Compound & Symmetry & Case & Functional & Remark & Result \\
\hline
AlBAs$_2$ & R3m, No. 160 & - & GLLB-SC & - & calculated E$_{gap}$ 0.76 eV \\
NiMoSi & F$\bar{4}$3m, No. 216 & - & rSCAN & - & net magnetic moment μ 0.62 μB/atom \\
ordered SnGe$_{1.5}$Si$_{0.5}$N$_4$ & Cm, No. 8 & +1.5% biaxial strain in the (001) plane, other dimensions held & PBEsol & - & mean nearest-neighbour (NN) spacing 1.967 Å; shortest N–X distance (X in the first shell) 1.909 Å; maximum first-shell bond length around nitrogen 2.148 Å \\
VSeTe & - & sheet, +3% uniaxial strain in its plane, at right angles to a shortest lattice vector & PBEsol & - & net magnetic moment μ 0.30 μB/atom \\
BeCdSi2P4 & I-4 & at 16 GPa & PBE & doubtful & low-frequency dielectric constant 12.1 \\
Cd8SSe4Te3 & P3m1 & -1% biaxial strain in the (0001) plane & PBE & - & (0001) out-of-plane strain 0.837 % \\
VZrC$_2$ & P4/mmm, No. 123 & - & RPBE & - & E$_f$ -0.51 eV atom⁻¹ \\
ordered CsAgSi$_{0.5}$Ge$_{0.5}$O$_3$ & C2, No. 5 & - & PBE & - & directionally averaged hole effective mass (harmonic mean) 1.162 mₑ \\
GaAlSc$_4$N$_6$ & C2, No. 5 & - & LDA & - & directionally averaged hole effective mass (harmonic mean) 0.472 mₑ \\
MnTiBa$_2$O$_6$ & P4/mmm, No. 123 & on the lattice of Sr2TiMnO6 & RPBE & - & highest spin magnetic moment among all atomic sites 2.718 μ_B \\
ordered Sn$_{0.5}$Ge$_{0.5}$S & Pmc2$_1$, No. 26 & - & rev-vdW-DF2 & - & cell volume per atom 22.7 Å³ per atom \\
ordered GaAs$_{0.5}$Sb$_{0.5}$ & P3m1, No. 156 & - & PET-OMat-S+D3(BJ) (machine-learned potential) & - & bulk modulus K 57 GPa \\
fergusonite TaLuO$_4$ & C2/c, No. 15 & - & RPBE & - & E$_f$ -3.12 eV atom⁻¹ \\
Ge3C & P3m1 & - & GFN1-xTB (tight binding) & - & average DOS within approximately ±0.2 eV of the Fermi level 0.112 states/eV per atom \\
MnNi3 & Pm-3m & on the lattice of MnPt3 & LDA & - & mean nearest-neighbour (NN) spacing 2.714 Å; ⟨d⟩ from the Ni site to its 12 NNs 2.714 Å \\
HfZrO4 & P21/m & - & PBE & - & electron band mass 0.90 mₑ \\